| crystal | symmetry | method | remark | ΔH_mix from the P3121 end members Se and S [meV/atom] |
|---|---|---|---|---|
| SeS5 | P1 | PBE+D3(BJ) | doubtful: the cell and its end members may not have kept one structure | 16.91 |
| SeS₂ | C2 | r²SCAN+D3(BJ) | doubtful: it includes the strain energy of another functional's geometry | 26.26 |